DFT results

1. RhF₆* ⟶ RhF₅* + F* on a 20.2 nm⁻² Rh-precovered, Si-terminated RhSi(011) surface (MnP type, b < a < c), 1.58 nm² cell: rev-vdW-DF2 Rh-F distance in the transition state (breaking bond) 2.75 Å, magnitude of the transition state's imaginary frequency (rigid slab) 52 cm-1, net Bader charge on the adsorbate in the transition state -1.81 e, zero-point correction to the forward barrier -0.01 eV